According to r2SCAN+U, GeVO<sub>4</sub> [Cc] has a mean atomic volume of 9.5 Å³ per atom.